{"formula": "Zr8N5", "sg": "R-3m", "xc": "r²SCAN", "volume [Å³/atom]": 15.0}
{"formula": "Ni2Bi3", "sg": "R-3c", "xc": "Meep, on r2SCAN", "contrast of the mask's dense lines [%]": 93.3, "mask's difference in best focus between two pitches [nm]": 14.2}
{"formula": "YSc2Rh", "sg": "Pnma", "xc": "r2SCAN, with independent particles", "film's extinction coefficient k at 365 nm": 2.52, "film's refractive index n at 365 nm": 2.43}
{"formula": "Hf2Pd2In", "sg": "P4/mbm", "xc": "r²SCAN", "energy of formation [eV/atom]": -0.69}
{"formula": "Ba5Co5O14", "sg": "P-3m1", "case": "(10-10) surface", "xc": "r²SCAN", "surface energy [J/m2]": 0.84}
{"formula": "CuBS2", "sg": "I-42d", "xc": "r2SCAN+rVV10", "volume [Å³/atom]": 13.9}
{"formula": "double perovskite Cs2AgAsCl6", "case": "(210) face", "xc": "r2SCAN+rVV10", "surface energy [J/m2]": 0.35}
{"formula": "ordered Ba0.5Ca0.5Ga2O4", "sg": "P-31m", "xc": "HSEsol", "computed band gap [eV]": 4.62}
{"formula": "Ruddlesden-Popper Ba2SnO4", "xc": "r²SCAN", "lattice thermal conductivity along a at 300 K by the Boltzmann equation in r2SCAN [W/(m K)]": 6.66, "lattice thermal conductivity along b at 300 K by the Boltzmann equation in r2SCAN [W/(m K)]": 6.66, "lattice thermal conductivity along c at 300 K by the Boltzmann equation in r2SCAN [W/(m K)]": 5.01, "free path beyond which half of the heat is carried at 300 K by the Boltzmann equation in r2SCAN [nm]": 44.7, "mean lattice thermal conductivity with one isotope of each element at 300 K by the Boltzmann equation in r2SCAN [W/(m K)]": 6.14, "share of the heat-carrying phonons' scattering that is by four-phonon collisions at 300 K by the Boltzmann equation in r2SCAN [%]": 8.4}
{"formula": "In5Bi2Te", "sg": "Cm", "xc": "r²SCAN", "plasma energy in r2SCAN [eV]": 5.17, "resistivity at 300 K of a square wire 8 nm wide in r2SCAN [μΩ cm]": 55.5, "phonon-limited resistivity at 77 K by Ziman's formula in r2SCAN [μΩ cm]": 12.81, "Drude lifetime of the electrons at 300 K in r2SCAN [fs]": 3.4, "rise of the phonon-limited resistivity with temperature at 300 K in r2SCAN [% per K]": 0.337, "ratio of the highest to the lowest resistivity by direction in r2SCAN": 1.36}
{"formula": "CaV3O8", "sg": "P21/m", "xc": "r2SCANh", "remark": "the magnetic order is undecided", "largest atomic moment [μB]": 0.42, "magnetisation [T]": 0.08, "lead of parallel spins over the best other order [meV per magnetic atom]": 0.0}
{"formula": "Sc2Ti2O7", "sg": "C2/m", "xc": "GGA-PBEsol", "net moment [μB/atom]": 0.00}
{"formula": "K3DySb2O6", "sg": "P-3m1", "xc": "r²SCAN", "energy of formation [eV/atom]": -2.19}
{"formula": "Li8As2Te", "sg": "Immm", "xc": "r²SCAN", "energy of formation [eV/atom]": -0.89}
{"formula": "ZrMo2O8", "sg": "C2/m", "xc": "r2SCAN+rVV10", "energy of formation [eV/atom]": -2.55}
{"formula": "HgZnTeSe", "sg": "R3m", "xc": "r2SCAN+rVV10", "net moment [μB/atom]": 0.00}
{"formula": "ZnAlAsSe", "sg": "Cc", "xc": "r2SCAN+rVV10", "volume [Å³/atom]": 22.6}
{"formula": "MgGa2SiN4", "sg": "Pmn21", "case": "(120) face", "xc": "r²SCAN", "surface energy [J/m2]": 1.94}
{"formula": "ThMo2Si2C", "sg": "P4/mmm", "xc": "r²SCAN", "bulk modulus [GPa]": 199}
{"formula": "AgCdGaTe3", "sg": "C2221", "xc": "r2SCAN+rVV10", "energy of formation [eV/atom]": -0.36}
{"formula": "LiGe3SbTe5", "sg": "Cm", "case": "temperature: 300", "xc": "r²SCAN", "lattice thermal conductivity in its best direction at 300 K by the Boltzmann equation in r2SCAN [W/(m K)]": 1.01, "mean lattice thermal conductivity with one isotope of each element at 300 K by the Boltzmann equation in r2SCAN [W/(m K)]": 0.74, "share of the heat-carrying phonons' scattering that is by four-phonon collisions at 300 K by the Boltzmann equation in r2SCAN [%]": 16.7, "free path beyond which half of the heat is carried at 300 K by the Boltzmann equation in r2SCAN [nm]": 7.9, "lattice thermal conductivity along a at 300 K by the Boltzmann equation in r2SCAN [W/(m K)]": 0.43, "lattice thermal conductivity along b at 300 K by the Boltzmann equation in r2SCAN [W/(m K)]": 1.01}
{"formula": "TlMnF4", "sg": "C2/c", "xc": "r2SCAN+U", "bulk modulus [GPa]": 38}
{"formula": "SnSiTe3", "sg": "P21/c", "xc": "r²SCAN", "bulk modulus [GPa]": 11}
{"formula": "Pd5P2", "sg": "C2/c", "xc": "r²SCAN", "net moment [μB/atom]": 0.00}